First-principles data

Q: What does DFT-HSE06 give for orthorhombic SrSiO3 (Pna2_1)?
A: The calculated minimum direct band gap is 6.06 eV and the calculated fundamental gap including spin–orbit effects is 6.06 eV.

Q: What does DFT-r2SCAN give for orthorhombic AgNb14O36 (Immm)?
A: The NN Nb–O separation is 1.76 Å and the NN Ag–O separation is 2.40 Å.

Task: estimate the DFT-r2SCAN result for LaMgTl (P-62m).
Answer: ε′(633 nm) -5.4 and absorptive part ε_2 of the complex permittivity for 633 nm light 30

Q: What does DFT-r2SCAN give for orthorhombic PuNi (Cmcm)?
A: The plutonium site moment is 4.84 μ_B and the nickel site moment is -0.18 μ_B.

Task: estimate the DFT-r2SCAN result for orthorhombic Ba2Au5Zn5 (Pmmm).
Answer: bare plasma frequency ω_pl 5.04 eV, Fermi velocity v_F (rms) 7.13 ×10⁵ m/s, resistivity–mean free path product (ρλ) 16.0 ×10⁻¹⁶ Ω m², ħω_p,min 3.82 eV, largest intraband plasma frequency 6.67 eV and ρλ along the most favorable axis 9.95 ×10⁻¹⁶ Ω m²

Q: What does DFT-r2SCAN give for tetragonal In2IrO6 (P4_2/mnm)?
A: The electron DOS effective mass is 2.6 mₑ, the conduction band effective density of states N_c at room temperature is 1e+20 per cm³, the separation between the lowest conduction band and the next one of the same spin is 0.01 eV, the effective mass of holes is 2.7 mₑ, the hole density-of-states effective mass is 8.0 mₑ and the effective density of states at the valence band edge at room temperature is 5.7e+20 per cm³.

Q: What does DFT-r2SCAN give for tetragonal La2Pd4AlSn3 (P-4m2)?
A: The Fermi-level density of states g(E_F) in the presence of SOC is 0.58 per eV per atom.

Task: estimate the DFT-HSE06 result for orthorhombic Ra4CaCu2O6(CO3) (Amm2) (remark: Its Cu is formally divalent, but has no moment here. Opposed spins weren't tried, and may lie lower and have a far wider gap, so this state and its values may be false).
Answer: calculated minimum direct band gap 2.22 eV, calculated fundamental gap including spin–orbit effects 1.91 eV and calculated minimum vertical band gap in the presence of SOC 2.19 eV

Task: estimate the r2SCAN+U result for Na4NpO2(CO3)3 (Cc).
Answer: neptunium site moment 0.86 μ_B

Q: What does DFT-r2SCAN give for Y2Fe2Si2C (C2/m)?
A: The mean atoms-in-molecules (AIM) charge on Y is 1.73 e, the mean atoms-in-molecules (AIM) charge on Fe is -0.15 e, the mean atoms-in-molecules (AIM) charge on Si is -0.82 e and the mean atoms-in-molecules (AIM) charge on C is -1.52 e.

Task: estimate the r2SCAN+U result for cubic Cu3MgCr4O12 (Im-3).
Answer: mean atoms-in-molecules (AIM) charge on Cu 1.25 e, mean atoms-in-molecules (AIM) charge on Mg 1.80 e, mean atoms-in-molecules (AIM) charge on Cr 1.99 e and mean atoms-in-molecules (AIM) charge on O -1.13 e

Q: What does DFT-r2SCAN give for TiNiAuAl (F-43m)?
A: The bare plasma frequency ω_pl is 4.54 eV, the Fermi velocity v_F (rms) is 4.45 ×10⁵ m/s and the resistivity–mean free path product (ρλ) is 11.1 ×10⁻¹⁶ Ω m².

Q: What does r2SCAN+rVV10 give for monoclinic K3PmDy2S6 (C2/m)?
A: The hole mass along the a-axis is 0.65 mₑ, the m*_h,b is 0.65 mₑ and the effective mass of holes along c* is 3.6 mₑ.

Task: estimate the DFT-r2SCAN result for Lu6Zn23 (Fm-3m).
Answer: bare plasma frequency ω_pl 3.38 eV, Fermi velocity v_F (rms) 4.99 ×10⁵ m/s and resistivity–mean free path product (ρλ) 23.6 ×10⁻¹⁶ Ω m²

Task: estimate the DFT-r2SCAN result for Y3Sc2Al3O12 (Ia-3d).
Answer: mean atoms-in-molecules (AIM) charge on Y 2.27 e, mean atoms-in-molecules (AIM) charge on Sc 2.12 e, mean atoms-in-molecules (AIM) charge on Al 2.55 e and mean atoms-in-molecules (AIM) charge on O -1.56 e

Q: What does r2SCAN+U+rVV10 give for trigonal CsSrMn2Br8 (P-3)?
A: The DOS at E_F is 0.79 per eV per atom.